[r²SCAN+rVV10 on rescaled r²SCAN geometries] Pt (space group Fm-3m), one iodine atom captured by a single vacancy, I in 12-fold Pt coordination (remark: not checked against measurements; run without spin, though r2SCAN would give the crystal moments; the small cell strains the interstitial, raising its energy): binding energy of interstitial I to the vacancy (positive if they attract, without zero-point energy) = 5.86 eV, binding energy of interstitial I to the vacancy (positive if they attract, with zero-point energy from r2SCAN) = 5.89 eV
[PBEsol on rescaled r²SCAN geometries] Al (space group Fm-3m), one iodine atom captured by a single vacancy, I in 12-fold Al coordination (remark: not checked against measurements; the small cell strains the interstitial, raising its energy): binding energy of interstitial I to the vacancy (positive if they attract, without zero-point energy) = 3.60 eV, binding energy of interstitial I to the vacancy (positive if they attract, with zero-point energy from r2SCAN) = 3.60 eV